compound, symmetry, case, functional, remark, result
WSn3S8, No. 166, "neutral S self-interstitial (S_i), 24-atom cell, chemical potentials of the pure elements", PET-MAD-S 1.6 (machine-learned potential), -, defect formation energy 1.20 eV
MoSSe, No. 164, "2D form, 1 layer thick", DFT (PBEsol), doubtful, ionization potential 6.05 eV
RuCoAl, No. 107, "(1 0 0) surface, 7.1 Å slab", DFT (PBEsol), doubtful, density of states within about 0.2 eV of the Fermi level 1.016 states/eV per atom
MoSeTe, No. 6, -, PBE+D3(BJ), -, mean spacing of the layers 6.443 Å
Al2CTe, No. 160, "(11-20) surface, 5.4 Å slab", DFT (PBE), doubtful: it includes the strain energy of another functional's geometry, surface energy 0.65 J/m²
β-germanium(IV) nitride, -, "(0001) surface, 4.6 Å slab", HSE06@PBE, -, ionization potential 6.91 eV
CuAl5, No. 65, -, EAM (force field), -, shear modulus (Hill average) 56.75 GPa; Young's modulus (Hill average) 151.0 GPa
Mg2CdZn2O5, No. 8, "neutral H in an interstitial position (H_i), periodic cell with 30 atoms", r2SCAN meta-GGA, -, calculated widest gap near the Fermi level 1.016 eV; calculated gap between filled and empty levels 0.000 eV